With DFT (r2SCAN), we obtain for LiNbO3-type ZnTiO3 (space group R3c) a quadrupole coupling size (Ti) of 10.9 MHz, a highest NQR line (Ti) of 2.33 MHz, a field gradient Vzz (O) of -2.67 ×10²¹ V/m², a field gradient's asymmetry (O) of 0.73, a quadrupole coupling size (O) of 1.65 MHz and a highest NQR line (O) of 0.457 MHz.
With DFT (r2SCAN), we obtain for monoclinic As4HfY2Zr (space group P2/m) a quadrupole coupling size (Zr) of 6.85 MHz and a highest NQR line (Zr) of 2.05 MHz.
With r²SCAN+rVV10, we obtain for CaReBr6 (space group R-3) a quadrupole coupling size (Re) of 27.7 MHz, a highest NQR line (Re) of 8.24 MHz, a field gradient Vzz (Br) of 34.1 ×10²¹ V/m², a field gradient's asymmetry (Br) of 0.22, a quadrupole coupling size (Br) of 254 MHz and a highest NQR line (Br) of 128 MHz.
With DFT (r2SCAN), we obtain for Y3In4Ge (space group I4/mcm) a quadrupole coupling size (Ge) of 10.1 MHz and a highest NQR line (Ge) of 1.68 MHz.
With DFT (r2SCAN), we obtain for orthorhombic AsAu2BiNa4 (space group Amm2) a quadrupole coupling size (As) of 75.6 MHz and a highest NQR line (As) of 37.9 MHz.
Calculations on TiMn2As4 (space group C2/m) with DFT (r2SCAN) yield a quadrupole coupling size (Mn) of 21.1 MHz and a highest NQR line (Mn) of 6.29 MHz.
Calculations on orthorhombic HfNiPu2S5 (space group Cmc21) with DFT (r2SCAN) yield a quadrupole coupling size (Hf) of 932 MHz and a highest NQR line (Hf) of 191 MHz.
Calculations on trigonal As2BaMoO8 (space group P-3) with r²SCAN+U yield a quadrupole coupling size (Mo) of 7.25 MHz, a highest NQR line (Mo) of 2.17 MHz, a field gradient Vzz (As) of -6.26 ×10²¹ V/m², a field gradient's asymmetry (As) of 0.01, a quadrupole coupling size (As) of 47.1 MHz and a highest NQR line (As) of 23.6 MHz.